Computed values

Li2Ta2TeO9 in R3c, temperature: 300
functional: Boltzmann equation in the hybrid HSE06
directionally averaged HSE06 κ_L at 300 K: 5.3 W/mK
lowest principal lattice thermal conductivity (LTC) at 300 K from an HSE06 phonon BTE calculation: 4.38 W/mK
max-to-min anisotropy ratio of the phonon thermal conductivity at 300 K from HSE06 BTE calculations: 1.65
mean relative phonon linewidth at 300 K (BTE, HSE06): 2.29 %
proportion of lattice thermal conductivity due to interband phonon tunnelling at 300 K (Boltzmann transport, HSE06): 10.83 %

sulvanite-type copper tantalum sulfide, temperature: 300
functional: Boltzmann equation in the hybrid HSE06
directionally averaged HSE06 κ_L at 300 K: 4.9 W/mK
lowest principal lattice thermal conductivity (LTC) at 300 K from an HSE06 phonon BTE calculation: 4.95 W/mK
max-to-min anisotropy ratio of the phonon thermal conductivity at 300 K from HSE06 BTE calculations: 1.00
mean relative phonon linewidth at 300 K (BTE, HSE06): 2.81 %
proportion of lattice thermal conductivity due to interband phonon tunnelling at 300 K (Boltzmann transport, HSE06): 1.99 %

SmBiAl₂Mo₂O₁₂ in P2₁, temperature: 300
functional: Boltzmann equation in the hybrid HSE06
directionally averaged HSE06 κ_L at 300 K: 2.36 W/mK
lowest principal lattice thermal conductivity (LTC) at 300 K from an HSE06 phonon BTE calculation: 1.79 W/mK
max-to-min anisotropy ratio of the phonon thermal conductivity at 300 K from HSE06 BTE calculations: 1.58
HSE06 average phonon linewidth-to-frequency ratio at 300 K: 2.7 %
proportion of lattice thermal conductivity due to interband phonon tunnelling at 300 K (Boltzmann transport, HSE06): 32.43 %

ZnSi₈S in R3m, temperature: 300
functional: Boltzmann equation in the hybrid HSE06
directionally averaged HSE06 κ_L at 300 K: 19.2 W/mK
lowest principal lattice thermal conductivity (LTC) at 300 K from an HSE06 phonon BTE calculation: 8.25 W/mK
max-to-min anisotropy ratio of the phonon thermal conductivity at 300 K from HSE06 BTE calculations: 3.00
mean relative phonon linewidth at 300 K (BTE, HSE06): 0.80 %
proportion of lattice thermal conductivity due to interband phonon tunnelling at 300 K (Boltzmann transport, HSE06): 0.86 %

ZrSnO₄ in Cmmm, temperature: 300
functional: Boltzmann equation in the hybrid HSE06
directionally averaged HSE06 κ_L at 300 K: 30.5 W/mK
lowest principal lattice thermal conductivity (LTC) at 300 K from an HSE06 phonon BTE calculation: 24.50 W/mK
max-to-min anisotropy ratio of the phonon thermal conductivity at 300 K from HSE06 BTE calculations: 1.68
mean relative phonon linewidth at 300 K (BTE, HSE06): 1.27 %
proportion of lattice thermal conductivity due to interband phonon tunnelling at 300 K (Boltzmann transport, HSE06): 1.02 %

CuBS₂ in I4̄2d, temperature: 300
functional: Boltzmann equation in the hybrid HSE06
directionally averaged HSE06 κ_L at 300 K: 10.8 W/mK
lowest principal lattice thermal conductivity (LTC) at 300 K from an HSE06 phonon BTE calculation: 10.20 W/mK
max-to-min anisotropy ratio of the phonon thermal conductivity at 300 K from HSE06 BTE calculations: 1.18
mean relative phonon linewidth at 300 K (BTE, HSE06): 1.78 %
proportion of lattice thermal conductivity due to interband phonon tunnelling at 300 K (Boltzmann transport, HSE06): 2.17 %

scheelite-type CaZnF₄, temperature: 300
functional: Boltzmann equation in the hybrid HSE06
directionally averaged HSE06 κ_L at 300 K: 2.4 W/mK
lowest principal lattice thermal conductivity (LTC) at 300 K from an HSE06 phonon BTE calculation: 2.08 W/mK
max-to-min anisotropy ratio of the phonon thermal conductivity at 300 K from HSE06 BTE calculations: 1.25
mean relative phonon linewidth at 300 K (BTE, HSE06): 4.82 %
proportion of lattice thermal conductivity due to interband phonon tunnelling at 300 K (Boltzmann transport, HSE06): 23.43 %

C₂ON₂ in Pbcn, temperature: 300
functional: Boltzmann equation in the hybrid HSE06
directionally averaged HSE06 κ_L at 300 K: 158.8 W/mK
lowest principal lattice thermal conductivity (LTC) at 300 K from an HSE06 phonon BTE calculation: 118.71 W/mK
max-to-min anisotropy ratio of the phonon thermal conductivity at 300 K from HSE06 BTE calculations: 1.57
mean relative phonon linewidth at 300 K (BTE, HSE06): 0.31 %
proportion of lattice thermal conductivity due to interband phonon tunnelling at 300 K (Boltzmann transport, HSE06): 0.27 %

NdCrOSeS in C2/m, temperature: 300
functional: Boltzmann equation in the hybrid HSE06
remark: without scattering by spins
directionally averaged HSE06 κ_L at 300 K: 7.6 W/mK
lowest principal lattice thermal conductivity (LTC) at 300 K from an HSE06 phonon BTE calculation: 5.61 W/mK
max-to-min anisotropy ratio of the phonon thermal conductivity at 300 K from HSE06 BTE calculations: 1.92

LaErSc₂O₆ in Pmc2₁, temperature: 300
functional: Boltzmann equation in the hybrid HSE06
directionally averaged HSE06 κ_L at 300 K: 2.24 W/mK
lowest principal lattice thermal conductivity (LTC) at 300 K from an HSE06 phonon BTE calculation: 1.98 W/mK
max-to-min anisotropy ratio of the phonon thermal conductivity at 300 K from HSE06 BTE calculations: 1.20
mean relative phonon linewidth at 300 K (BTE, HSE06): 4.20 %
proportion of lattice thermal conductivity due to interband phonon tunnelling at 300 K (Boltzmann transport, HSE06): 23.00 %

Cs2RbGaOS2 in P21/c, temperature: 300
functional: Boltzmann equation in the hybrid HSE06
directionally averaged HSE06 κ_L at 300 K: 0.36 W/mK
lowest principal lattice thermal conductivity (LTC) at 300 K from an HSE06 phonon BTE calculation: 0.32 W/mK
max-to-min anisotropy ratio of the phonon thermal conductivity at 300 K from HSE06 BTE calculations: 1.23
mean relative phonon linewidth at 300 K (BTE, HSE06): 7.50 %
proportion of lattice thermal conductivity due to interband phonon tunnelling at 300 K (Boltzmann transport, HSE06): 45.71 %

GaAlO₃ in R3̄, temperature: 300
functional: Boltzmann equation in the hybrid HSE06
directionally averaged HSE06 κ_L at 300 K: 15.7 W/mK
lowest principal lattice thermal conductivity (LTC) at 300 K from an HSE06 phonon BTE calculation: 15.00 W/mK
max-to-min anisotropy ratio of the phonon thermal conductivity at 300 K from HSE06 BTE calculations: 1.14
mean relative phonon linewidth at 300 K (BTE, HSE06): 1.30 %
proportion of lattice thermal conductivity due to interband phonon tunnelling at 300 K (Boltzmann transport, HSE06): 3.00 %

ordered TaNiIn₀.₅Ga₀.₅ in P4̄m2, temperature: 300
functional: Boltzmann equation in the hybrid HSE06
directionally averaged HSE06 κ_L at 300 K: 13.4 W/mK
lowest principal lattice thermal conductivity (LTC) at 300 K from an HSE06 phonon BTE calculation: 12.16 W/mK
max-to-min anisotropy ratio of the phonon thermal conductivity at 300 K from HSE06 BTE calculations: 1.15
mean relative phonon linewidth at 300 K (BTE, HSE06): 0.63 %
proportion of lattice thermal conductivity due to interband phonon tunnelling at 300 K (Boltzmann transport, HSE06): 0.66 %

Lu₂O₂(O₂) in C2/m, temperature: 300
functional: Boltzmann equation in the hybrid HSE06
directionally averaged HSE06 κ_L at 300 K: 19.1 W/mK
lowest principal lattice thermal conductivity (LTC) at 300 K from an HSE06 phonon BTE calculation: 16.66 W/mK
max-to-min anisotropy ratio of the phonon thermal conductivity at 300 K from HSE06 BTE calculations: 1.24
mean relative phonon linewidth at 300 K (BTE, HSE06): 1.26 %
proportion of lattice thermal conductivity due to interband phonon tunnelling at 300 K (Boltzmann transport, HSE06): 0.87 %

CoAl3O6 in R3, temperature: 300
functional: Boltzmann equation in the hybrid HSE06
directionally averaged HSE06 κ_L at 300 K: 36.1 W/mK
lowest principal lattice thermal conductivity (LTC) at 300 K from an HSE06 phonon BTE calculation: 35.10 W/mK
max-to-min anisotropy ratio of the phonon thermal conductivity at 300 K from HSE06 BTE calculations: 1.09
mean relative phonon linewidth at 300 K (BTE, HSE06): 0.59 %
proportion of lattice thermal conductivity due to interband phonon tunnelling at 300 K (Boltzmann transport, HSE06): 0.77 %

LaAlTeO6 in P312, temperature: 300
functional: Boltzmann equation in the hybrid HSE06
directionally averaged HSE06 κ_L at 300 K: 8.5 W/mK
lowest principal lattice thermal conductivity (LTC) at 300 K from an HSE06 phonon BTE calculation: 7.39 W/mK
max-to-min anisotropy ratio of the phonon thermal conductivity at 300 K from HSE06 BTE calculations: 1.22
mean relative phonon linewidth at 300 K (BTE, HSE06): 1.10 %
proportion of lattice thermal conductivity due to interband phonon tunnelling at 300 K (Boltzmann transport, HSE06): 2.00 %

CuAlSi₂As₄ in I4̄2m, temperature: 300
functional: Boltzmann equation in the hybrid HSE06
directionally averaged HSE06 κ_L at 300 K: 28.7 W/mK
lowest principal lattice thermal conductivity (LTC) at 300 K from an HSE06 phonon BTE calculation: 24.25 W/mK
max-to-min anisotropy ratio of the phonon thermal conductivity at 300 K from HSE06 BTE calculations: 1.28
mean relative phonon linewidth at 300 K (BTE, HSE06): 0.44 %
proportion of lattice thermal conductivity due to interband phonon tunnelling at 300 K (Boltzmann transport, HSE06): 0.38 %

Ni₆SiO₈ in Fm3̄m, temperature: 300
functional: Boltzmann equation in the hybrid HSE06
remark: without scattering by spins
directionally averaged HSE06 κ_L at 300 K: 15.3 W/mK
lowest principal lattice thermal conductivity (LTC) at 300 K from an HSE06 phonon BTE calculation: 15.31 W/mK
max-to-min anisotropy ratio of the phonon thermal conductivity at 300 K from HSE06 BTE calculations: 1.00

LaZnGa₂AlP₄O in P6₃mc, temperature: 300
functional: Boltzmann equation in the hybrid HSE06
directionally averaged HSE06 κ_L at 300 K: 13.3 W/mK
lowest principal lattice thermal conductivity (LTC) at 300 K from an HSE06 phonon BTE calculation: 8.65 W/mK
max-to-min anisotropy ratio of the phonon thermal conductivity at 300 K from HSE06 BTE calculations: 1.81
mean relative phonon linewidth at 300 K (BTE, HSE06): 1.06 %
proportion of lattice thermal conductivity due to interband phonon tunnelling at 300 K (Boltzmann transport, HSE06): 0.78 %

Cu₃FeTa₃O₁₂ in R3̄, temperature: 300
functional: Boltzmann equation in the hybrid HSE06
remark: without scattering by spins
directionally averaged HSE06 κ_L at 300 K: 8.65 W/mK
lowest principal lattice thermal conductivity (LTC) at 300 K from an HSE06 phonon BTE calculation: 8.18 W/mK
max-to-min anisotropy ratio of the phonon thermal conductivity at 300 K from HSE06 BTE calculations: 1.17

nickel(II) bromate (Ni(BrO₃)₂) in P2₁, temperature: 300
functional: Boltzmann equation in the hybrid HSE06
remark: without scattering by spins
directionally averaged HSE06 κ_L at 300 K: 1.03 W/mK
lowest principal lattice thermal conductivity (LTC) at 300 K from an HSE06 phonon BTE calculation: 0.57 W/mK
max-to-min anisotropy ratio of the phonon thermal conductivity at 300 K from HSE06 BTE calculations: 2.47

LiYF4 in P4/nbm, temperature: 300
functional: Boltzmann equation in the hybrid HSE06
directionally averaged HSE06 κ_L at 300 K: 7.4 W/mK
lowest principal lattice thermal conductivity (LTC) at 300 K from an HSE06 phonon BTE calculation: 4.45 W/mK
max-to-min anisotropy ratio of the phonon thermal conductivity at 300 K from HSE06 BTE calculations: 1.98
mean relative phonon linewidth at 300 K (BTE, HSE06): 2.70 %
proportion of lattice thermal conductivity due to interband phonon tunnelling at 300 K (Boltzmann transport, HSE06): 7.00 %
measured: LiYF4 (I41/a): thermal conductivity 6 W/(m K) (laser rod material)

tricalcium divanadate (Ca₃V₂O₈) in C2/c, temperature: 300
functional: Boltzmann equation in the hybrid HSE06
directionally averaged HSE06 κ_L at 300 K: 1.76 W/mK
lowest principal lattice thermal conductivity (LTC) at 300 K from an HSE06 phonon BTE calculation: 1.66 W/mK
max-to-min anisotropy ratio of the phonon thermal conductivity at 300 K from HSE06 BTE calculations: 1.17
mean relative phonon linewidth at 300 K (BTE, HSE06): 4.82 %
proportion of lattice thermal conductivity due to interband phonon tunnelling at 300 K (Boltzmann transport, HSE06): 42.52 %
measured: Ca3V2O8 (R3c): thermal conductivity 1.4 W/(m K) (single crystal)

CrRhF6 in P312, temperature: 300
functional: Boltzmann equation in the hybrid HSE06
remark: without scattering by spins
directionally averaged HSE06 κ_L at 300 K: 17.5 W/mK
lowest principal lattice thermal conductivity (LTC) at 300 K from an HSE06 phonon BTE calculation: 15.10 W/mK
max-to-min anisotropy ratio of the phonon thermal conductivity at 300 K from HSE06 BTE calculations: 1.47

La4LuBiV6O24 in C2, temperature: 300
functional: Boltzmann equation in the hybrid HSE06
directionally averaged HSE06 κ_L at 300 K: 1.49 W/mK
lowest principal lattice thermal conductivity (LTC) at 300 K from an HSE06 phonon BTE calculation: 1.29 W/mK
max-to-min anisotropy ratio of the phonon thermal conductivity at 300 K from HSE06 BTE calculations: 1.39
HSE06 average phonon linewidth-to-frequency ratio at 300 K: 3.3 %

MgS₂ in Pa3̄, temperature: 300
functional: Boltzmann equation in the hybrid HSE06
directionally averaged HSE06 κ_L at 300 K: 10.91 W/mK
lowest principal lattice thermal conductivity (LTC) at 300 K from an HSE06 phonon BTE calculation: 10.91 W/mK
max-to-min anisotropy ratio of the phonon thermal conductivity at 300 K from HSE06 BTE calculations: 1.00
mean relative phonon linewidth at 300 K (BTE, HSE06): 1.14 %
proportion of lattice thermal conductivity due to interband phonon tunnelling at 300 K (Boltzmann transport, HSE06): 2.93 %

Hf2ZrO3 in P-62m, temperature: 300
functional: Boltzmann equation in the hybrid HSE06
remark: k-mesh untested
directionally averaged HSE06 κ_L at 300 K: 25.2 W/mK
lowest principal lattice thermal conductivity (LTC) at 300 K from an HSE06 phonon BTE calculation: 23.30 W/mK
max-to-min anisotropy ratio of the phonon thermal conductivity at 300 K from HSE06 BTE calculations: 1.12

AuSbS₂ in C2/c, temperature: 300
functional: Boltzmann equation in the hybrid HSE06
remark: relaxed again to a volume 11% larger than its try's
directionally averaged HSE06 κ_L at 300 K: 0.66 W/mK
lowest principal lattice thermal conductivity (LTC) at 300 K from an HSE06 phonon BTE calculation: 0.43 W/mK
max-to-min anisotropy ratio of the phonon thermal conductivity at 300 K from HSE06 BTE calculations: 2.48
mean relative phonon linewidth at 300 K (BTE, HSE06): 2.30 %
proportion of lattice thermal conductivity due to interband phonon tunnelling at 300 K (Boltzmann transport, HSE06): 13.00 %

K₄Ca(CN₂)₃ in R3̄m, temperature: 300
functional: Boltzmann equation in the hybrid HSE06
directionally averaged HSE06 κ_L at 300 K: 1.17 W/mK
lowest principal lattice thermal conductivity (LTC) at 300 K from an HSE06 phonon BTE calculation: 1.16 W/mK
max-to-min anisotropy ratio of the phonon thermal conductivity at 300 K from HSE06 BTE calculations: 1.00
mean relative phonon linewidth at 300 K (BTE, HSE06): 7.34 %
proportion of lattice thermal conductivity due to interband phonon tunnelling at 300 K (Boltzmann transport, HSE06): 33.67 %

AlGe₂P in Pmm2, temperature: 300
functional: Boltzmann equation in the hybrid HSE06
directionally averaged HSE06 κ_L at 300 K: 26.9 W/mK
mean relative phonon linewidth at 300 K (BTE, HSE06): 0.37 %
proportion of lattice thermal conductivity due to interband phonon tunnelling at 300 K (Boltzmann transport, HSE06): 1.46 %

zinc-blende ZnS in F-43m, temperature: 300
functional: Boltzmann equation in the hybrid HSE06
directionally averaged HSE06 κ_L at 300 K: 35.5 W/mK
lowest principal lattice thermal conductivity (LTC) at 300 K from an HSE06 phonon BTE calculation: 35.47 W/mK
max-to-min anisotropy ratio of the phonon thermal conductivity at 300 K from HSE06 BTE calculations: 1.00
mean relative phonon linewidth at 300 K (BTE, HSE06): 1.93 %
proportion of lattice thermal conductivity due to interband phonon tunnelling at 300 K (Boltzmann transport, HSE06): 1.01 %
measured: thermal conductivity 26.4 W/(m K) (zincblende, 273 K, mineral)

Pt₂GeP₂S in Pc, temperature: 300
functional: Boltzmann equation in the hybrid HSE06
directionally averaged HSE06 κ_L at 300 K: 44.3 W/mK
lowest principal lattice thermal conductivity (LTC) at 300 K from an HSE06 phonon BTE calculation: 43.06 W/mK
max-to-min anisotropy ratio of the phonon thermal conductivity at 300 K from HSE06 BTE calculations: 1.08
mean relative phonon linewidth at 300 K (BTE, HSE06): 0.17 %
proportion of lattice thermal conductivity due to interband phonon tunnelling at 300 K (Boltzmann transport, HSE06): 0.12 %